ZrO2 (space group P42/nmc), interstitial Ag | DD-RSH-CAM | distance from the Ag atom to its nearest neighbour, O (charge +4): 2.06 Å | distance from the Ag atom to its nearest neighbour, O (charge +3): 1.95 Å | distance from the Ag atom to its nearest neighbour, O (charge +1): 2.26 Å | distance from the Ag atom to its nearest neighbour, O (charge -1): 2.29 Å